According to PBEsol, B20 nickel monosilicide (remark: doubtful: it includes the strain energy of another functional's geometry) has a formation enthalpy of -0.5 eV/atom. Experimentally, NiSi (Pnma) has a formation enthalpy of -83.9 kJ/mol (298 K).
According to PBE, Al3NbO7 (Cmmm) has a formation enthalpy of -2.3 eV/atom.
At the SevenNet-0 (machine-learned potential) level, TiSiC2 (P3m1) shows a formation enthalpy of -0.3 eV/atom.
According to PBE, BaPbF2Cl2 (R-3m) has a formation enthalpy of -2.3 eV/atom.